At the PBE level, Cr2HF (P-4m2) (at 6 GPa) (remark: not the ground state) shows a DOS near EF (about ±0.2 eV) of 1.075 states/eV per atom, an average Fermi velocity of 1.731 10⁵ m/s, a spin polarization around the Fermi energy of 60.40 % and a maximum local spin moment of 1.781 μ_B.
According to PBE, Al3As3N8 (Pm) has a calculated density of 4.098 g/cm^3, an average nearest-neighbor distance of 1.827 Å, an a of 7.822 Å, a b-axis length of 3.085 Å, a lattice constant c of 7.859 Å and a β (conventional cell) of 116.8 °.
According to GFN1-xTB (tight binding), B1 PbSe has a bulk modulus B0 of 97 GPa. As measured, it has a bulk modulus of 54 GPa (cubic, from single-crystal elastic constants).
According to PBE, MnFeSb (P4/nmm) (on the lattice of MnFeAs) has an average nearest-neighbor distance of 2.457 Å and an average nearest-neighbor distance at the 9-coordinate Sb site of 2.594 Å.